formula & space group & case & observed & theory & calculated band gap [eV] \\
\hline
MgCdSnS$_{3}$ & P3m1, No. 156 & +1% biaxial strain in (11$\bar{2}$0), no Poisson relaxation & - & LDA+SOC & 0.51 \\
LaCoH$_{6}$ & R$\bar{3}$m, No. 166 & - & - & WC & 1.63 \\
TiRhCu & C2/c, No. 15 & - & - & r2SCAN+SOC & 0.00 \\
Ba$_{2}$Co$_{3}$IrCu$_{2}$ & Pm, No. 6 & - & - & r2SCAN & 0.00 \\
CaCu4In & F-43m & - & - & rSCAN & 0.00 \\
In5Ga2N7 & R3m & - & - & HSE06 & 0.79 \\
alpha-quartz SiO2 & P3221 & +2.25% shear strain between [1-100] and [0001] & unstrained SiO2 (α-quartz, P3121): band gap = 8.9 eV & RS-DDH & 10.07 \\
RbCsAgAu$_{3}$P$_{2}$ & Cm, No. 8 & - & - & HISS+SOC & 1.47 \\
MoNb3C2N2 & P3m1 & - & - & PBEsol & 0.00 \\
V2S3 & R-3c & at 4 GPa & - & PBEsol+DMFT & 0.00 \\
Sr4Se2BrCl3 & Cm & - & - & GW (G0W0 from r2SCAN) & 5.49 \\
ordered YHf$_{0.5}$Zr$_{0.5}$NO$_{2}$ & C2, No. 5 & constrained to the La$_{2}$HfZrN$_{2}$O$_{4}$ lattice & - & PBEsol & 2.30 \\
LaIrAl$_{5}$ & P4/mmm, No. 123 & - & - & SCAN+rVV10 & 0.00 \\
In$_{4}$SnO$_{8}$ & C2/m, No. 12 & -2.4% [001] uniaxial strain, lateral dimensions fixed & - & r2SCAN & 1.88 \\
Sc4SnSiO4 & Cmmm & - & - & HSE06 & 0.00 \\
Sr$_{2}$BiCl & R$\bar{3}$m, No. 166 & - & - & HSE06 & 1.13 \\